Relaxed structures from a DFT study of atomic H adsorbed on Mo(110) precovered with 1.7 acac per nm²

They can include metastable forms and reference structures, such as a clean host or a free molecule. Learned potentials proposed many of the starting structures, and made any amorphous part.

A slab (C15H21Mo100O6), relaxed in rev-vdW-DF2 with the first 50 atoms held:
142
Lattice="13.6343 0 0 -4.5448 12.8545 0 0 0 27.5" pbc="T T F"
Mo 0 0 6
Mo 2.727 0 6
Mo 5.454 0 6
Mo 8.181 0 6
Mo 10.907 0 6
Mo -0.909 2.571 6
Mo 1.818 2.571 6
Mo 4.545 2.571 6
Mo 7.272 2.571 6
Mo 9.998 2.571 6
Mo -1.818 5.142 6
Mo 0.909 5.142 6
Mo 3.636 5.142 6
Mo 6.363 5.142 6
Mo 9.089 5.142 6
Mo -2.727 7.713 6
Mo 0 7.713 6
Mo 2.727 7.713 6
Mo 5.454 7.713 6
Mo 8.181 7.713 6
Mo -3.636 10.284 6
Mo -0.909 10.284 6
Mo 1.818 10.284 6
Mo 4.545 10.284 6
Mo 7.272 10.284 6
Mo 0.909 1.286 8.226
Mo 3.636 1.286 8.226
Mo 6.363 1.286 8.226
Mo 9.089 1.286 8.226
Mo 11.816 1.286 8.226
Mo 0 3.856 8.226
Mo 2.727 3.856 8.226
Mo 5.454 3.856 8.226
Mo 8.181 3.856 8.226
Mo 10.907 3.856 8.226
Mo -0.909 6.427 8.226
Mo 1.818 6.427 8.226
Mo 4.545 6.427 8.226
Mo 7.272 6.427 8.226
Mo 9.999 6.427 8.226
Mo -1.818 8.998 8.226
Mo 0.909 8.998 8.226
Mo 3.636 8.998 8.226
Mo 6.363 8.998 8.226
Mo 9.089 8.998 8.226
Mo -2.727 11.569 8.226
Mo 0 11.569 8.226
Mo 2.727 11.569 8.226
Mo 5.454 11.569 8.226
Mo 8.181 11.569 8.226
Mo 5.481 0.024 10.425
Mo 8.205 0.008 10.418
Mo 1.816 2.544 10.45
Mo 7.268 2.583 10.446
Mo 9.999 2.566 10.447
Mo 11.808 5.141 10.439
Mo 6.373 5.155 10.416
Mo -0.012 7.71 10.429
Mo 5.457 7.687 10.409
Mo 10.898 7.706 10.437
Mo -3.61 10.317 10.444
Mo -4.513 12.846 10.434
Mo -0.908 2.566 10.455
Mo 4.518 2.582 10.502
Mo 0.916 5.138 10.461
Mo 3.625 5.12 10.509
Mo 9.087 5.144 10.455
Mo 2.729 7.704 10.479
Mo 8.162 7.721 10.485
Mo -0.903 10.286 10.487
Mo 1.805 10.293 10.469
Mo 4.548 10.284 10.464
Mo 7.265 10.274 10.492
Mo -1.779 12.847 10.472
Mo 6.382 12.846 10.466
Mo 0.881 1.241 12.548
Mo 6.415 1.275 12.544
Mo 9.103 1.258 12.568
Mo 11.793 1.288 12.593
Mo -0.045 3.824 12.566
Mo 10.891 3.836 12.597
Mo 8.197 3.87 12.585
Mo -0.912 6.417 12.57
Mo 7.321 6.446 12.636
Mo 10.043 6.383 12.593
Mo 3.66 8.935 12.559
Mo -1.823 8.969 12.625
Mo 9.14 8.992 12.595
Mo 2.727 11.548 12.644
Mo 5.406 11.564 12.646
Mo 3.696 1.357 12.668
Mo 2.583 3.804 12.739
Mo 5.581 3.886 12.662
Mo 1.715 6.389 12.655
Mo 4.538 6.368 12.658
Mo 0.856 8.938 12.663
Mo 6.216 8.931 12.697
Mo 8.184 11.535 12.69
Mo -2.741 11.57 12.656
Mo 0.048 11.663 12.705
O 2.384 9.877 14.042
O 3.584 2.79 14.309
O 2.459 5.312 14.285
O 7.147 7.871 14.284
O -2.214 10.342 14.319
O 6.02 10.411 14.28
C 0.155 10.346 14.48
C 8.352 8.511 14.639
C 1.515 10.917 14.557
C -1.082 11.107 14.649
C 4.778 3.437 14.687
C 3.708 5.847 14.68
H 0.085 9.235 14.717
C 8.377 9.963 14.715
C 7.283 10.938 14.66
C 4.792 4.884 14.792
H 9.261 10.327 15.248
H 5.787 1.625 15.288
H 5.657 5.263 15.345
H 9.323 6.684 15.287
H 2.831 7.64 15.504
C 9.17 7.723 15.635
H 3.13 11.859 15.645
H 6.443 12.697 15.591
C 5.591 2.639 15.678
H -2.29 12.569 15.657
C 3.589 6.889 15.77
H 10.152 8.188 15.792
C 2.094 11.529 15.812
C 7.173 11.905 15.819
C -1.347 12.024 15.819
H 6.559 3.119 15.874
H 4.55 7.406 15.914
H -0.552 12.771 15.94
H 8.144 12.382 16.015
H 1.506 12.399 16.128
H 5.038 2.541 16.632
H 8.638 7.674 16.605
H 2.089 10.786 16.631
H 3.296 6.414 16.725
H 6.848 11.375 16.734
H -1.433 11.441 16.754

A slab (C15H21Mo100O6), relaxed in rev-vdW-DF2 with the first 50 atoms held:
142
Lattice="13.6343 0 0 -4.5448 12.8545 0 0 0 27.5" pbc="T T F"
Mo 0 0 6
Mo 2.727 0 6
Mo 5.454 0 6
Mo 8.181 0 6
Mo 10.907 0 6
Mo -0.909 2.571 6
Mo 1.818 2.571 6
Mo 4.545 2.571 6
Mo 7.272 2.571 6
Mo 9.998 2.571 6
Mo -1.818 5.142 6
Mo 0.909 5.142 6
Mo 3.636 5.142 6
Mo 6.363 5.142 6
Mo 9.089 5.142 6
Mo -2.727 7.713 6
Mo 0 7.713 6
Mo 2.727 7.713 6
Mo 5.454 7.713 6
Mo 8.181 7.713 6
Mo -3.636 10.284 6
Mo -0.909 10.284 6
Mo 1.818 10.284 6
Mo 4.545 10.284 6
Mo 7.272 10.284 6
Mo 0.909 1.286 8.226
Mo 3.636 1.286 8.226
Mo 6.363 1.286 8.226
Mo 9.089 1.286 8.226
Mo 11.816 1.286 8.226
Mo 0 3.856 8.226
Mo 2.727 3.856 8.226
Mo 5.454 3.856 8.226
Mo 8.181 3.856 8.226
Mo 10.907 3.856 8.226
Mo -0.909 6.427 8.226
Mo 1.818 6.427 8.226
Mo 4.545 6.427 8.226
Mo 7.272 6.427 8.226
Mo 9.999 6.427 8.226
Mo -1.818 8.998 8.226
Mo 0.909 8.998 8.226
Mo 3.636 8.998 8.226
Mo 6.363 8.998 8.226
Mo 9.089 8.998 8.226
Mo -2.727 11.569 8.226
Mo 0 11.569 8.226
Mo 2.727 11.569 8.226
Mo 5.454 11.569 8.226
Mo 8.181 11.569 8.226
Mo 0.006 0.007 10.441
Mo 2.742 0 10.437
Mo 8.17 0.004 10.425
Mo 9.092 5.139 10.442
Mo -1.802 5.16 10.405
Mo 0.922 5.154 10.442
Mo 6.376 5.152 10.406
Mo 0.009 7.72 10.435
Mo 5.464 7.689 10.42
Mo 10.898 7.72 10.434
Mo -3.615 10.31 10.413
Mo -0.896 10.284 10.44
Mo 1.815 10.287 10.443
Mo 5.448 0.01 10.463
Mo 10.016 2.544 10.49
Mo 1.802 2.557 10.472
Mo 4.522 2.574 10.503
Mo 7.275 2.565 10.455
Mo 12.711 2.562 10.494
Mo 3.633 5.117 10.503
Mo 2.744 7.702 10.473
Mo 8.166 7.729 10.493
Mo 4.547 10.275 10.462
Mo 7.276 10.267 10.503
Mo 6.353 12.829 10.471
Mo -2.694 11.589 12.547
Mo 0.912 1.187 12.598
Mo 6.44 1.255 12.595
Mo 8.147 3.909 12.579
Mo -0.89 6.442 12.557
Mo 1.735 6.413 12.634
Mo 10.053 6.403 12.582
Mo -1.791 8.998 12.573
Mo 0.914 9.005 12.592
Mo 3.574 8.975 12.576
Mo 5.363 11.54 12.608
Mo 0.01 11.585 12.591
Mo 2.74 11.574 12.58
Mo 11.831 1.175 12.69
Mo 3.681 1.313 12.676
Mo 9.111 1.323 12.677
Mo 2.632 3.829 12.7
Mo -0.057 3.853 12.666
Mo 5.592 3.886 12.666
Mo 10.876 3.973 12.678
Mo 4.555 6.39 12.655
Mo 7.33 6.46 12.654
Mo 6.221 8.937 12.704
Mo 9.227 9.009 12.67
Mo 8.201 11.494 12.679
O -0.348 1.558 14.234
O 6.135 10.445 14.221
O 10.528 1.744 14.257
O 3.613 2.802 14.264
O 2.512 5.335 14.255
O 7.213 7.901 14.267
C -0.274 2.895 14.692
C 10.717 3.078 14.692
C 4.802 3.429 14.696
C 3.759 5.863 14.675
C 8.418 8.523 14.671
C 7.369 10.953 14.695
C 12.079 3.586 14.779
C 4.829 4.878 14.792
C 8.446 9.975 14.778
H 9.324 6.682 15.336
H 5.73 1.589 15.361
H 8.692 3.318 15.395
H -1.5 4.518 15.35
H 5.696 5.244 15.352
H 9.305 10.332 15.355
H 2.898 7.66 15.499
H 1.653 2.599 15.621
H 6.447 12.674 15.617
C 5.544 2.615 15.726
C 9.17 7.713 15.7
C 0.687 3.072 15.842
C 9.723 3.483 15.751
C 3.63 6.887 15.778
C 7.21 11.917 15.845
H 10.154 8.154 15.908
H 6.509 3.075 15.973
H 0.869 4.141 16.027
H 9.834 4.543 16.012
H 4.599 7.378 15.957
H 8.157 12.441 16.037
H 8.592 7.661 16.643
H 4.942 2.539 16.652
H 9.873 2.875 16.664
H 3.298 6.41 16.72
H 0.267 2.62 16.761
H 6.913 11.372 16.76

A slab (C15H21Mo100O6), relaxed in rev-vdW-DF2 with the first 50 atoms held:
142
Lattice="13.6343 0 0 -4.5448 12.8545 0 0 0 27.5" pbc="T T F"
Mo 0 0 6
Mo 2.727 0 6
Mo 5.454 0 6
Mo 8.181 0 6
Mo 10.907 0 6
Mo -0.909 2.571 6
Mo 1.818 2.571 6
Mo 4.545 2.571 6
Mo 7.272 2.571 6
Mo 9.998 2.571 6
Mo -1.818 5.142 6
Mo 0.909 5.142 6
Mo 3.636 5.142 6
Mo 6.363 5.142 6
Mo 9.089 5.142 6
Mo -2.727 7.713 6
Mo 0 7.713 6
Mo 2.727 7.713 6
Mo 5.454 7.713 6
Mo 8.181 7.713 6
Mo -3.636 10.284 6
Mo -0.909 10.284 6
Mo 1.818 10.284 6
Mo 4.545 10.284 6
Mo 7.272 10.284 6
Mo 0.909 1.286 8.226
Mo 3.636 1.286 8.226
Mo 6.363 1.286 8.226
Mo 9.089 1.286 8.226
Mo 11.816 1.286 8.226
Mo 0 3.856 8.226
Mo 2.727 3.856 8.226
Mo 5.454 3.856 8.226
Mo 8.181 3.856 8.226
Mo 10.907 3.856 8.226
Mo -0.909 6.427 8.226
Mo 1.818 6.427 8.226
Mo 4.545 6.427 8.226
Mo 7.272 6.427 8.226
Mo 9.999 6.427 8.226
Mo -1.818 8.998 8.226
Mo 0.909 8.998 8.226
Mo 3.636 8.998 8.226
Mo 6.363 8.998 8.226
Mo 9.089 8.998 8.226
Mo -2.727 11.569 8.226
Mo 0 11.569 8.226
Mo 2.727 11.569 8.226
Mo 5.454 11.569 8.226
Mo 8.181 11.569 8.226
Mo 1.832 2.603 10.422
Mo 4.56 2.587 10.43
Mo 9.996 2.601 10.42
Mo 12.713 2.559 10.427
Mo -2.723 7.705 10.448
Mo 0.024 7.736 10.417
Mo 2.729 7.732 10.431
Mo -0.923 10.296 10.448
Mo 1.825 10.288 10.437
Mo 7.254 10.275 10.443
Mo 9.968 10.276 10.441
Mo 8.158 0.003 10.494
Mo 7.275 2.554 10.482
Mo -1.802 5.131 10.499
Mo 0.894 5.147 10.501
Mo 6.377 5.125 10.476
Mo 9.102 5.138 10.454
Mo 3.617 5.172 10.46
Mo 5.449 7.707 10.46
Mo 8.169 7.704 10.454
Mo 4.539 10.288 10.47
Mo -4.533 12.829 10.467
Mo -1.827 12.848 10.476
Mo 0.897 12.845 10.465
Mo 6.358 12.84 10.455
Mo 11.776 1.288 12.541
Mo 0.916 9.037 12.547
Mo 0.86 1.34 12.603
Mo 9.228 1.287 12.645
Mo 2.773 3.818 12.605
Mo 5.383 3.898 12.595
Mo 4.568 6.445 12.595
Mo 7.251 6.436 12.602
Mo 9.932 6.438 12.597
Mo -1.857 8.971 12.562
Mo 3.636 9.007 12.579
Mo 6.372 9.016 12.596
Mo 9.074 8.983 12.564
Mo 0.002 11.505 12.598
Mo 5.519 11.531 12.618
Mo 3.589 1.303 12.661
Mo 6.293 1.263 12.697
Mo 0.007 3.736 12.71
Mo 8.212 3.817 12.736
Mo 10.917 3.942 12.651
Mo 1.783 6.471 12.698
Mo -0.928 6.552 12.662
Mo -2.721 11.45 12.716
Mo 2.759 11.61 12.656
Mo 8.189 11.596 12.68
O 6.412 2.859 14.115
O 1.482 4.174 14.226
O -1.271 11.945 14.212
O 7.214 0.208 14.292
O -1.288 4.268 14.293
O -4.045 12.057 14.263
C 3.305 0.424 14.698
C 0.667 0.544 14.673
C 8.457 0.74 14.693
C 1.525 5.517 14.693
C -1.125 5.621 14.675
C 2.005 1.072 14.782
C 7.61 3.244 14.77
C 0.219 6.161 14.799
C 8.589 2.17 14.857
H 12.233 0.813 15.22
H 4.777 11.674 15.241
H 2.032 2.039 15.296
H 10.448 5.857 15.291
H 9.486 2.456 15.418
H 0.243 7.094 15.369
H 5.247 0.193 15.619
C 13.239 1.017 15.633
H 6.759 5.02 15.635
H 3.49 5.309 15.557
C 11.465 6.07 15.67
C 4.639 12.689 15.66
H -0.311 2.098 15.812
C 2.497 5.698 15.835
H 10.169 0.238 15.923
C 4.261 0.618 15.851
C 7.4 4.176 15.931
H -2.097 7.149 15.864
H 4.391 1.691 16.055
H 2.605 6.764 16.082
H 8.364 4.58 16.27
H 13.322 0.478 16.596
H 11.592 5.525 16.626
H 4.042 12.581 16.586
H 2.145 5.161 16.736
H 3.866 0.133 16.762
H 6.926 3.647 16.779

A slab (C15H22Mo100O6), relaxed in rev-vdW-DF2 with the first 50 atoms held:
143
Lattice="13.6343 0 0 -4.5448 12.8545 0 0 0 25" pbc="T T F"
Mo 0 0 6
Mo 2.727 0 6
Mo 5.454 0 6
Mo 8.181 0 6
Mo 10.907 0 6
Mo -0.909 2.571 6
Mo 1.818 2.571 6
Mo 4.545 2.571 6
Mo 7.272 2.571 6
Mo 9.998 2.571 6
Mo -1.818 5.142 6
Mo 0.909 5.142 6
Mo 3.636 5.142 6
Mo 6.363 5.142 6
Mo 9.089 5.142 6
Mo -2.727 7.713 6
Mo 0 7.713 6
Mo 2.727 7.713 6
Mo 5.454 7.713 6
Mo 8.181 7.713 6
Mo -3.636 10.284 6
Mo -0.909 10.284 6
Mo 1.818 10.284 6
Mo 4.545 10.284 6
Mo 7.272 10.284 6
Mo 0.909 1.286 8.226
Mo 3.636 1.286 8.226
Mo 6.363 1.286 8.226
Mo 9.089 1.286 8.226
Mo 11.816 1.286 8.226
Mo 0 3.856 8.226
Mo 2.727 3.856 8.226
Mo 5.454 3.856 8.226
Mo 8.181 3.856 8.226
Mo 10.907 3.856 8.226
Mo -0.909 6.427 8.226
Mo 1.818 6.427 8.226
Mo 4.545 6.427 8.226
Mo 7.272 6.427 8.226
Mo 9.999 6.427 8.226
Mo -1.818 8.998 8.226
Mo 0.909 8.998 8.226
Mo 3.636 8.998 8.226
Mo 6.363 8.998 8.226
Mo 9.089 8.998 8.226
Mo -2.727 11.569 8.226
Mo 0 11.569 8.226
Mo 2.727 11.569 8.226
Mo 5.454 11.569 8.226
Mo 8.181 11.569 8.226
Mo 5.449 -0.001 10.43
Mo 8.19 0.006 10.437
Mo 4.562 2.602 10.421
Mo 7.285 2.57 10.446
Mo 9.999 2.575 10.445
Mo 6.371 5.14 10.44
Mo 11.799 5.147 10.419
Mo -3.624 10.296 10.409
Mo -0.904 10.282 10.445
Mo 1.839 10.302 10.405
Mo 4.561 10.294 10.443
Mo -4.532 12.829 10.422
Mo 2.717 0.013 10.485
Mo 1.821 2.55 10.477
Mo -0.905 2.558 10.462
Mo 0.899 5.116 10.469
Mo 3.634 5.147 10.452
Mo 9.09 5.151 10.463
Mo -2.725 7.708 10.456
Mo 0.017 7.688 10.489
Mo 2.713 7.702 10.494
Mo 5.436 7.697 10.47
Mo 8.157 7.713 10.502
Mo 7.269 10.258 10.5
Mo 6.384 12.845 10.475
Mo 3.776 1.276 12.64
Mo 6.412 1.29 12.599
Mo 9.136 1.276 12.591
Mo 11.789 1.262 12.585
Mo -0.089 3.873 12.57
Mo 5.462 3.897 12.564
Mo 8.203 3.859 12.612
Mo 10.921 3.86 12.588
Mo 4.547 6.332 12.609
Mo 10.075 6.387 12.594
Mo -1.846 9.053 12.584
Mo -2.671 11.611 12.648
Mo 0.066 11.558 12.585
Mo 2.758 11.587 12.558
Mo 5.385 11.564 12.629
Mo 0.798 1.233 12.706
Mo 2.733 3.76 12.705
Mo 1.827 6.317 12.698
Mo -0.886 6.473 12.677
Mo 7.312 6.463 12.664
Mo 3.586 8.996 12.67
Mo 6.269 8.969 12.71
Mo 9.234 9.022 12.658
Mo 0.88 9.115 12.669
Mo 8.2 11.535 12.671
H 6.739 2.966 13.709
O 0.943 2.835 14.094
O 3.283 6.728 14.23
O 6.217 10.493 14.232
O 1.776 0.19 14.287
O 0.528 6.873 14.278
O 7.244 7.932 14.275
C 3.018 0.75 14.672
C 3.349 8.064 14.697
C 0.705 8.216 14.689
C 8.449 8.536 14.694
C 7.462 10.989 14.699
C 3.126 2.185 14.833
C 2.127 3.235 14.756
C 2.059 8.739 14.784
C 8.503 9.978 14.819
H -0.653 11.706 15.22
H 9.378 6.671 15.301
H 2.103 9.675 15.35
H 4.018 2.487 15.389
H -1.33 8.467 15.367
H 9.381 10.322 15.374
H 6.612 12.788 15.528
H 1.22 4.984 15.627
H 5.275 7.773 15.631
C -0.774 12.723 15.639
C 9.196 7.688 15.695
C -0.301 8.623 15.737
C 7.326 11.999 15.812
H 4.769 0.274 15.851
C 1.922 4.184 15.902
C 4.306 8.24 15.852
H 10.164 8.137 15.951
H 4.483 9.309 16.04
H -0.187 9.681 16.009
H 8.299 12.471 16.014
H 2.879 4.653 16.173
H 8.597 7.584 16.619
H -0.168 8.007 16.647
H -1.336 12.63 16.588
H 6.968 11.516 16.741
H 1.53 3.647 16.785
H 3.887 7.784 16.769

A slab (C15H22Mo100O6), relaxed in rev-vdW-DF2 with the first 50 atoms held:
143
Lattice="13.6343 0 0 -4.5448 12.8545 0 0 0 25" pbc="T T F"
Mo 0 0 6
Mo 2.727 0 6
Mo 5.454 0 6
Mo 8.181 0 6
Mo 10.907 0 6
Mo -0.909 2.571 6
Mo 1.818 2.571 6
Mo 4.545 2.571 6
Mo 7.272 2.571 6
Mo 9.998 2.571 6
Mo -1.818 5.142 6
Mo 0.909 5.142 6
Mo 3.636 5.142 6
Mo 6.363 5.142 6
Mo 9.089 5.142 6
Mo -2.727 7.713 6
Mo 0 7.713 6
Mo 2.727 7.713 6
Mo 5.454 7.713 6
Mo 8.181 7.713 6
Mo -3.636 10.284 6
Mo -0.909 10.284 6
Mo 1.818 10.284 6
Mo 4.545 10.284 6
Mo 7.272 10.284 6
Mo 0.909 1.286 8.226
Mo 3.636 1.286 8.226
Mo 6.363 1.286 8.226
Mo 9.089 1.286 8.226
Mo 11.816 1.286 8.226
Mo 0 3.856 8.226
Mo 2.727 3.856 8.226
Mo 5.454 3.856 8.226
Mo 8.181 3.856 8.226
Mo 10.907 3.856 8.226
Mo -0.909 6.427 8.226
Mo 1.818 6.427 8.226
Mo 4.545 6.427 8.226
Mo 7.272 6.427 8.226
Mo 9.999 6.427 8.226
Mo -1.818 8.998 8.226
Mo 0.909 8.998 8.226
Mo 3.636 8.998 8.226
Mo 6.363 8.998 8.226
Mo 9.089 8.998 8.226
Mo -2.727 11.569 8.226
Mo 0 11.569 8.226
Mo 2.727 11.569 8.226
Mo 5.454 11.569 8.226
Mo 8.181 11.569 8.226
Mo 2.716 0 10.433
Mo 5.451 0.026 10.445
Mo 10.925 0.006 10.432
Mo 0.898 5.128 10.443
Mo 3.656 5.146 10.425
Mo 9.093 5.127 10.445
Mo -0.008 7.721 10.438
Mo 2.73 7.691 10.429
Mo 8.175 7.683 10.442
Mo -0.896 10.317 10.407
Mo 1.844 10.283 10.44
Mo 7.293 10.307 10.432
Mo 1.822 2.55 10.498
Mo 4.525 2.572 10.484
Mo 7.25 2.578 10.475
Mo 9.99 2.565 10.454
Mo 12.727 2.558 10.469
Mo 6.353 5.144 10.456
Mo 11.8 5.151 10.46
Mo 5.435 7.716 10.477
Mo 10.888 7.714 10.492
Mo 4.543 10.273 10.479
Mo 10.001 10.265 10.494
Mo -4.526 12.841 10.468
Mo 3.66 12.839 10.457
Mo 0.022 11.552 12.538
Mo 6.437 1.246 12.609
Mo 9.091 1.325 12.605
Mo 11.852 1.272 12.604
Mo -0.056 3.892 12.611
Mo 8.181 3.879 12.587
Mo 10.88 3.861 12.632
Mo 2.676 3.999 12.636
Mo -0.891 6.388 12.606
Mo 1.79 6.435 12.55
Mo 7.299 6.357 12.569
Mo 4.584 6.468 12.633
Mo -1.696 9.003 12.648
Mo 0.913 8.971 12.56
Mo 6.461 8.959 12.601
Mo 2.678 11.623 12.606
Mo 8.127 11.608 12.601
Mo 3.622 1.187 12.711
Mo 0.921 1.357 12.661
Mo 5.39 3.871 12.736
Mo 10.038 6.447 12.69
Mo 3.536 8.964 12.716
Mo 8.988 8.958 12.72
Mo -2.681 11.516 12.671
Mo 5.502 11.513 12.715
H 10.563 2.179 13.737
O 5.087 1.901 14.09
O 3.7 10.561 14.117
O 8.948 10.519 14.205
O 2.323 1.751 14.301
O 4.483 7.883 14.299
O 9.926 7.924 14.305
C 2.417 3.101 14.692
C 5.732 8.417 14.673
C -2.477 8.522 14.675
C -3.441 10.991 14.7
C 5.053 3.145 14.773
C 5.877 9.838 14.841
C -2.41 9.969 14.801
C 4.917 10.926 14.75
C 3.714 3.705 14.866
H 6.628 6.489 15.114
H 0.306 3.291 15.182
H -1.581 6.651 15.301
H 3.681 4.647 15.422
H 6.803 10.12 15.354
H -1.529 10.3 15.358
H -4.307 12.771 15.546
H 7.014 2.922 15.627
C 1.299 3.521 15.618
C 6.531 7.498 15.567
H 4.119 12.735 15.598
C -1.709 7.685 15.672
H 7.541 7.891 15.746
H 1.341 4.598 15.829
C -3.593 11.981 15.827
C 6.005 3.238 15.932
H -0.713 8.108 15.86
C 4.752 11.886 15.896
H -2.63 12.461 16.049
H 5.734 12.279 16.199
H 6.061 4.276 16.29
H 6.014 7.369 16.538
H 1.37 2.963 16.571
H -2.263 7.629 16.628
H -3.96 11.479 16.742
H 5.669 2.599 16.77
H 4.289 11.386 16.767

A slab (C15H22Mo100O6), relaxed in rev-vdW-DF2 with the first 50 atoms held:
143
Lattice="13.6343 0 0 -4.5448 12.8545 0 0 0 25" pbc="T T F"
Mo 0 0 6
Mo 2.727 0 6
Mo 5.454 0 6
Mo 8.181 0 6
Mo 10.907 0 6
Mo -0.909 2.571 6
Mo 1.818 2.571 6
Mo 4.545 2.571 6
Mo 7.272 2.571 6
Mo 9.998 2.571 6
Mo -1.818 5.142 6
Mo 0.909 5.142 6
Mo 3.636 5.142 6
Mo 6.363 5.142 6
Mo 9.089 5.142 6
Mo -2.727 7.713 6
Mo 0 7.713 6
Mo 2.727 7.713 6
Mo 5.454 7.713 6
Mo 8.181 7.713 6
Mo -3.636 10.284 6
Mo -0.909 10.284 6
Mo 1.818 10.284 6
Mo 4.545 10.284 6
Mo 7.272 10.284 6
Mo 0.909 1.286 8.226
Mo 3.636 1.286 8.226
Mo 6.363 1.286 8.226
Mo 9.089 1.286 8.226
Mo 11.816 1.286 8.226
Mo 0 3.856 8.226
Mo 2.727 3.856 8.226
Mo 5.454 3.856 8.226
Mo 8.181 3.856 8.226
Mo 10.907 3.856 8.226
Mo -0.909 6.427 8.226
Mo 1.818 6.427 8.226
Mo 4.545 6.427 8.226
Mo 7.272 6.427 8.226
Mo 9.999 6.427 8.226
Mo -1.818 8.998 8.226
Mo 0.909 8.998 8.226
Mo 3.636 8.998 8.226
Mo 6.363 8.998 8.226
Mo 9.089 8.998 8.226
Mo -2.727 11.569 8.226
Mo 0 11.569 8.226
Mo 2.727 11.569 8.226
Mo 5.454 11.569 8.226
Mo 8.181 11.569 8.226
Mo 0.008 0.015 10.427
Mo 5.453 0.03 10.439
Mo 4.545 2.595 10.447
Mo 10.009 2.561 10.449
Mo 12.696 2.563 10.419
Mo 2.724 7.705 10.438
Mo 5.434 7.705 10.427
Mo 10.897 7.691 10.43
Mo 1.803 10.293 10.446
Mo 4.532 10.253 10.418
Mo 9.973 10.259 10.423
Mo 3.645 12.85 10.446
Mo 2.758 -0.001 10.466
Mo 1.828 2.581 10.452
Mo 7.278 2.583 10.457
Mo -1.801 5.144 10.484
Mo 3.626 5.148 10.464
Mo 6.363 5.147 10.466
Mo 9.115 5.133 10.472
Mo 0.896 5.163 10.494
Mo 0.006 7.728 10.464
Mo 8.145 7.716 10.461
Mo -0.906 10.296 10.479
Mo 7.264 10.294 10.502
Mo 6.38 12.843 10.496
Mo 0.885 1.323 12.54
Mo 3.601 8.984 12.549
Mo 6.393 1.303 12.585
Mo 9.088 1.321 12.586
Mo 0.044 3.724 12.647
Mo 2.779 3.81 12.62
Mo 5.415 3.857 12.612
Mo 8.174 3.853 12.624
Mo 4.532 6.43 12.579
Mo 7.25 6.403 12.588
Mo 9.936 6.472 12.586
Mo 0.97 9.02 12.595
Mo 9.143 8.964 12.607
Mo -2.792 11.601 12.607
Mo 2.748 11.614 12.565
Mo 11.748 1.243 12.658
Mo 3.601 1.275 12.675
Mo 10.947 3.832 12.738
Mo 1.792 6.379 12.659
Mo -0.914 6.5 12.698
Mo -1.853 9.032 12.663
Mo 6.312 9.016 12.697
Mo 5.34 11.54 12.668
Mo 0.129 11.613 12.716
Mo 8.303 11.597 12.712
H 6.712 2.96 13.736
O 11.255 5.859 14.115
O 0.137 10.077 14.207
O 8.387 10.062 14.231
O -0.908 12.649 14.25
O 0.387 5.984 14.293
O 7.376 12.64 14.298
C 0.296 4.635 14.695
C -1.106 9.595 14.695
C 7.134 9.572 14.691
C -2.109 12.039 14.675
C 6.155 12.036 14.682
C 11.288 4.6 14.768
C -2.156 10.6 14.776
C 6.092 10.588 14.803
C -1.009 4.034 14.858
H 1.498 1.041 15.24
H 9.8 1.046 15.306
H 2.391 4.463 15.252
H -3.056 10.25 15.293
H -0.98 3.095 15.421
H 5.221 10.254 15.375
H 7.981 7.782 15.544
C 1.645 0.022 15.646
H 9.33 4.822 15.633
H -0.228 7.851 15.623
C 9.931 0.014 15.68
C 1.388 4.252 15.667
C 7.284 8.587 15.827
H -3.889 12.436 15.83
H 1.337 3.187 15.926
C 10.337 4.492 15.93
C -0.962 8.637 15.852
H 4.39 12.447 15.869
H 6.314 8.13 16.07
H -1.927 8.151 16.061
H 10.272 3.447 16.267
H 2.188 0.117 16.605
H 10.485 0.067 16.637
H 1.284 4.847 16.594
H 7.673 9.091 16.732
H 10.682 5.111 16.779
H -0.637 9.178 16.76
